First-principles data

| Formula | Space group | System | Method | Remark | Result |
|---|---|---|---|---|---|
| C₇H₄Br₂Se | P2₁/m | - | MS-PBEl | doubtful: it includes the strain energy of another functional's geometry | E_f 0.17 eV atom⁻¹ |
| MgSbS2I | C2/m | - | DFT-PBEsol | - | E_f -0.83 eV atom⁻¹ |
| Pt₃S₂Se₂Te₂ | P3m1 | - | TASK | - | calculated energy gap 0.00 eV |
| InBi₂SbTe₆ | Pm | - | TASK | - | effective mass of electrons 0.24 m₀ |
| CoNi₂Cu₃Al₆ intermetallic | Pm | - | DFT-PBEsol | - | net spin moment 0.02 μB/atom |
| MgGa2SiAs4 | Aem2 | - | DFT-HSE06 | - | theoretical density 4.409 g/cc; mean nearest-neighbour (NN) spacing 2.406 angstrom; unit-cell edge length a 8.029 angstrom; unit cell dimension b 7.986 angstrom; c-axis length 11.55 angstrom |
| lead cadmium bromide (Pb₂CdBr₆) | P3̄1m | - | r2SCAN+rVV10 | - | calculated energy gap 3.16 eV |
| Ag3Cu2NiBi2 | R3m | on the lattice of Ag3Cu2NiSn2 | DFT (LDA) | - | calculated energy gap 0.00 eV |
| C14H16N2O6 | P-1 | - | DFT (LDA) | - | calculated energy gap 1.72 eV |
| cesium sodium phosphide (CsNa₂P) | Pmmn | - | DFT-PBEsol | - | lowest ω_opt(Γ) (< 0 if imaginary) 42.62 cm⁻¹ |
| SrCaCo2In8 | Pmm2 | - | optB88-vdW | doubtful: it includes the strain energy of another functional's geometry | E_f -0.20 eV atom⁻¹ |
| tungsten sulfide (WS₂) | P6̄m2 | +0.75% biaxial strain in the (0001) plane | rev-vdW-DF2 | - | effective mass of electrons 0.58 m₀ |
| ordered Ge₁.₅Sn₀.₅C₃ | R3m | - | rev-vdW-DF2 | - | mean atomic volume 11.7 Å³ per atom |
| As₈Te₃ | R3̄m | -3% biaxial strain in the (0001) plane | r2SCAN+D3(BJ) | - | mean atomic volume 23.9 Å³ per atom |
| cubic ZrCuF6 | Fm-3m | - | PBEsol+SOC | doubtful: the average over energy may be far from the value at the Fermi level itself, and can even change the other way | D(E) averaged from about 0.2 eV below to about 0.2 eV above EF 0.500 states/eV per atom |
| Ti3WAl2 | P4/mmm | - | DFT-r2SCAN | - | E_f -0.33 eV atom⁻¹ |